- nickel oxide (NiO) (R3̄m), ε_[112̄0] = +2%, uniaxial: rigid-ion Morse (force field) strain energy 3.185 meV/atom, applied uniaxial stress (σ > 0 for tension) 5.475 GPa
- indium gallium aluminum nitride (InGa₃Al₂N₆) (Cm), -0.75% (001) biaxial strain: SevenNet-0 (machine-learned potential) strain energy 1.612 meV/atom, average in-plane normal stress (+ tensile, − compressive) -2.889 GPa
- BaYbPBr (R3m), -1.2% uniaxial strain along [0001]: PBE (remark: 4f levels left out) strain energy 0.563 meV/atom, applied uniaxial stress (σ > 0 for tension) -0.454 GPa
- tetragonal lead titanate, ε_[100] = +1.2%, uniaxial: PET-OMat-S (machine-learned potential) strain energy 0.727 meV/atom, applied uniaxial stress (σ > 0 for tension) 1.463 GPa
- indium aluminum arsenide (In₆AlAs₇) (I4̄m2), ε = -4.5% along [110], all other strain components zero: SevenNet-0 (machine-learned potential) strain energy 12.17 meV/atom, applied uniaxial stress (σ > 0 for tension) -3.011 GPa
- cubic Rb₃Bi (Fm3̄m), ε_[111] = -0.75%, uniaxial: PET-OMat-S (machine-learned potential) strain energy 0.182 meV/atom, applied uniaxial stress (σ > 0 for tension) -0.158 GPa
- tin silicide (SnSi₇) (Pm), +0.5% (001) biaxial strain: GFN1-xTB (tight binding) strain energy 0.544 meV/atom, average in-plane normal stress (+ tensile, − compressive) 0.781 GPa
- hafnium tin sulfide (HfSnS₄) (P2/m), +3% (100) biaxial strain: PBE+D3(BJ) strain energy 16.03 meV/atom, average in-plane normal stress (+ tensile, − compressive) 3.856 GPa
- In₂GaN₂As (P3m1), ε_[0001] = -2%, uniaxial: PET-OMAD-S (machine-learned potential) strain energy 2.857 meV/atom, applied uniaxial stress (σ > 0 for tension) -2.581 GPa
- cadmium mercury sulfide (CdHg₂S₃) (Cm), -1% (100) biaxial strain: PBEsol strain energy 1.611 meV/atom, average in-plane normal stress (+ tensile, − compressive) -0.942 GPa
- tantalum molybdenum rhenium sulfide (TaMo₂ReS₈) (Pmm2), -1% (010) biaxial strain: rev-vdW-DF2 strain energy 3.305 meV/atom, average in-plane normal stress (+ tensile, − compressive) -2.810 GPa
- titanium vanadium germanide (Ti₃V₂Ge₃) (P6₃/mcm), ε_[0001] = +1.6%, uniaxial: MACE-MPA-0 (machine-learned potential) strain energy 3.550 meV/atom, applied uniaxial stress (σ > 0 for tension) 4.576 GPa
- hafnium titanium tin sulfide (Hf₂TiSnS₈), nanosheet, uniaxial ΔL/L0 = +0.5% along the in-plane direction orthogonal to a shortest lattice vector: PET-OMat-S+D3(BJ) (machine-learned potential) strain energy 0.210 meV/atom, in-plane uniaxial stress (+ tensile, − compressive) 0.351 N/m
- ScBN₂ (Cm), +2.4% (100) biaxial strain: MACE-MPA-0 (machine-learned potential) strain energy 13.33 meV/atom, average in-plane normal stress (+ tensile, − compressive) 7.466 GPa
- hafnium osmium silicide (HfOsSi) (P6̄2m), ε_[112̄0] = -1.2%, uniaxial: PBEsol strain energy 2.295 meV/atom, applied uniaxial stress (σ > 0 for tension) -3.939 GPa
- β-beryllium oxide, +2% (001) biaxial strain: PET-OMat-S (machine-learned potential) strain energy 7.632 meV/atom, average in-plane normal stress (+ tensile, − compressive) 8.309 GPa
- Ti₂Pd₃ intermetallic (Cmcm), under +3.6% shear between [010] and [001]: MEAM (force field) strain energy -0.080 meV/atom, shear stress -0.093 GPa
- hafnium zirconium titanium nitride (Hf₂ZrTiN₄) (R3m), ε = +1.5% along [112̄0], all other strain components zero: SevenNet-0 (machine-learned potential) strain energy 3.098 meV/atom, applied uniaxial stress (σ > 0 for tension) 5.799 GPa
- scandium indium aluminum nitride (Sc₄In₂AlN₇) (R3m), ε_[0001] = -1.5%, uniaxial: PET-OMat-S (machine-learned potential) strain energy 2.786 meV/atom, applied uniaxial stress (σ > 0 for tension) -5.099 GPa
- magnesium zinc oxide (MgZnO₂) (P4/mmm), ε = -4.5% along [100], all other strain components zero: PBEsol strain energy 21.32 meV/atom, applied uniaxial stress (σ > 0 for tension) -16.29 GPa
- indium gallium aluminum antimonide (In₂Ga₂AlSb₅) (Imm2), +3% (001) biaxial strain: PBE+D3(BJ) (remark: doubtful) strain energy 11.40 meV/atom
- GaAlNAs (P3m1), ε_[0001] = +0.75%, uniaxial: PET-OMat-S (machine-learned potential) strain energy 0.349 meV/atom, applied uniaxial stress (σ > 0 for tension) 0.857 GPa
- TiVSi2 (Pmmm), +1.2% shear strain between [100] and [010]: PET-OMat-S (machine-learned potential) strain energy 0.994 meV/atom, shear stress 1.978 GPa
- W₃Mo₂ intermetallic (C2/m), under biaxial strain of +1.6% in the (001) plane, other dimensions fixed: EAM (force field) strain energy 16.52 meV/atom, average in-plane normal stress (+ tensile, − compressive) 10.10 GPa